DFT results

crystal	symmetry	theory	avg. NN distance at the N site (4 neighbors) [Å]
monoclinic BaSiN2O8	C2/m	hybrid DFT (HSE06)	1.368
monoclinic Ga5N3As2	C2	DFT (r2SCAN)	2.012
monoclinic In5AlN6	Pm	hybrid DFT (HSE06)	2.118
In3Al2Ga2N2As5	Cm	DFT (r2SCAN)	2.169
Ga2Al4N3As3	Cm	DFT (r2SCAN)	2.043
In8Al2N8BiSb	Pm	DFT (r2SCAN)	2.180
monoclinic InGaNAs	Pm	DFT (r2SCAN)	2.169